Computed values

At the transition-state theory on rev-vdW-DF2//r2SCAN+rVV10 level, the reaction Ru(tmm)(CO)3 → C7H5O3Ru* + H* (by C-H scission; Ru(tmm)(CO)3 = tricarbonyl(trimethylenemethane)ruthenium) on bare Pt(111) surface (1.07 nm² cell, gas at 10 Pa) (remark: this method missed its lab check on sticking probabilities; assumes that the H is carried off; its electronic state is in doubt; the adsorbed molecule has a nearly broken bond; with estimated vibrations) shows a log10 of the net rate per site in s⁻¹, ignoring competing reactions (150 °C) of 2.6, a log10 of the net rate per site in s⁻¹, ignoring competing reactions (250 °C) of 4.0, a log10 of the net rate per site in s⁻¹, ignoring competing reactions (350 °C) of 4.1 and a log10 of the net rate per site in s⁻¹, ignoring competing reactions (450 °C) of 4.1.
At the transition-state theory on r2SCAN+rVV10 level, the reaction O-H* + Ru(EtCp)(NC4H4) → O-Ru(EtCp)* + pyrrole (Ru(EtCp)(NC4H4) = (ethylcyclopentadienyl)(pyrrolyl)ruthenium) at a full inhibitor layer of (dimethylamino)trimethylsilane (bound by SiMe3(NMe2) + H* → SiC3H9* + C2H7N; 0.7 per nm²) on methylated amorphous SiO2 with 2.8 × 10¹⁴ Si-CH3/cm² and 1.4 × 10¹⁴ OH/cm² (SiOCH model) (1.45 nm² cell, gas at 10 Pa) (remark: not checked against measurements; from a constrained structure, not a true saddle; one patch of a glass that a learned potential made; the slab may have a lower form; the true top may be higher; with estimated vibrations) shows a log10 of the net rate per site in s⁻¹, ignoring competing reactions (150 °C) of -14.5, a log10 of the net rate per site in s⁻¹, ignoring competing reactions (250 °C) of -11.1 and a log10 of the net rate per site in s⁻¹, ignoring competing reactions (350 °C) of -8.8.
At the transition-state theory on r2SCAN+rVV10 level, the reaction HfCl4 → HfCl3* + Cl* at a full inhibitor layer of hexanethiol (bound by HexSH → C6H13S* + ½ H2; 5.7 per nm²), less one molecule per cell, on bare Ru(0001) (1.57 nm² cell, gas at 10 Pa) (remark: not checked against measurements; from a constrained structure, not a true saddle; the inhibitors move aside, over an unknown barrier; the top may be a constrained point on the way into the layer; with estimated vibrations) shows a log10 of the net rate per site in s⁻¹, ignoring competing reactions (150 °C) of -9.1, a log10 of the net rate per site in s⁻¹, ignoring competing reactions (250 °C) of -7.4 and a log10 of the net rate per site in s⁻¹, ignoring competing reactions (350 °C) of -6.3.
At the transition-state theory on r2SCAN+rVV10 level, the reaction MoO2Br2 → MoOBr2* + O* on bare Mo(110) surface (1.12 nm² cell, gas at 10 Pa) (remark: this method missed its lab check on sticking probabilities; a higher saddle may lie on the way; a structure isn't fully relaxed; an unconfirmed saddle; other bonds change too; the adsorbed molecule has a nearly broken bond; the product can fall back, so it assumes a further step that takes 1 s; with estimated vibrations) shows a log10 of the net rate per site in s⁻¹, ignoring competing reactions (150 °C) of 4.0, a log10 of the net rate per site in s⁻¹, ignoring competing reactions (250 °C) of 3.5, a log10 of the net rate per site in s⁻¹, ignoring competing reactions (350 °C) of 3.0 and a log10 of the net rate per site in s⁻¹, ignoring competing reactions (450 °C) of 2.6.